First-principles data

## tetragonal GePd₃ (space group I4/mcm, #140)
HISS results
density of states within about 0.4 eV of the Fermi level: 0.174 states/eV per atom

## monoclinic La₄PdPtSi₆ (space group C2, #5)
PBEsol results
density of states within about 0.4 eV of the Fermi level: 0.499 states/eV per atom
shear modulus (Hill average): 53.88 GPa
Young's modulus (Hill average): 137.6 GPa
highest zone-centre vibration of the computed cell: 401.4 cm⁻¹
energy of mixing from La2PdSi3 and La2PtSi3 in the Imm2 structure: -0.490 meV/atom
Poisson's ratio (Hill average): 0.277

## monoclinic Mo₁₀TaTi (space group C2/m, #12)
HSE06 results
density of states within about 0.4 eV of the Fermi level: 0.379 states/eV per atom
highest zone-centre vibration of the computed cell: 294.7 cm⁻¹

## tetragonal Mg₂NbPd₃ (space group P4/mmm, #123)
r2SCAN-L results
density of states within about 0.4 eV of the Fermi level: 0.463 states/eV per atom

## tetragonal ordered Ba₅In₀.₅Ga₀.₅ (space group I4/mmm, #139)
LDA results
density of states within about 0.4 eV of the Fermi level: 1.457 states/eV per atom

## tetragonal NbSeSi (space group P4/nmm, #129)
optB88-vdW results
density of states within about 0.4 eV of the Fermi level: 0.449 states/eV per atom

## tetragonal C₆MoTi₃Zr₂ (space group P4/mmm, #123)
HSE06 results
density of states within about 0.4 eV of the Fermi level: 0.252 states/eV per atom

## rhombohedral BaLa₂Pt₃Sn₃ (space group R32, #155)
PBEsol results
density of states within about 0.4 eV of the Fermi level: 0.618 states/eV per atom
highest zone-centre vibration of the computed cell: 187.8 cm⁻¹

## monoclinic ordered Hf₁.₅Ti₂.₅In (space group C2, #5)
r2SCAN results
density of states within about 0.4 eV of the Fermi level: 1.069 states/eV per atom
highest zone-centre vibration of the computed cell: 238.1 cm⁻¹
energy of mixing from Ti4In and Hf4In in the Immm structure: 20.99 meV/atom

## rhombohedral Ge₇Pb₃Si₄ (space group R3m, #160)
HSE06 results
density of states within about 0.4 eV of the Fermi level: 0.091 states/eV per atom

## triclinic MnTa₄ (space group P-1, #2)
PBEsol results
density of states within about 0.4 eV of the Fermi level: 0.831 states/eV per atom
highest zone-centre vibration of the computed cell: 228.7 cm⁻¹

## Ti2PtNiSi2 (space group Pmn21)
WC results
remark: doubtful: the average over energy may be far from the value at the Fermi level itself, and can even change the other way
density of states within about 0.4 eV of the Fermi level: 0.489 states/eV per atom

## Mg4CuAg3Al4 (space group P2/m)
r2SCAN+rVV10 results
density of states within about 0.4 eV of the Fermi level: 0.239 states/eV per atom
energy of mixing from MgCuAl and MgAgAl in the Imma structure: 4.931 meV/atom

## Ni6In5Sn (space group R32)
BLYP results
density of states within about 0.4 eV of the Fermi level: 0.517 states/eV per atom

## Ca4Cu4Sb3As (space group I4mm)
LDA results
density of states within about 0.4 eV of the Fermi level: 0.138 states/eV per atom
energy of mixing from CaCuAs and CaCuSb in the P4/nmm structure: 3.963 meV/atom

## tetragonal Cu₂O₄Si (space group I-42d, #122), -0.8% (001) biaxial strain
r2SCAN+D4 results
density of states within about 0.4 eV of the Fermi level: 0.368 states/eV per atom
spin polarisation near the Fermi level: -82.89 %
largest spin moment on one atom: 0.694 μB
energy relative to the unstrained cell: 0.250 meV/atom
mean in-plane stress, positive in tension: -0.522 GPa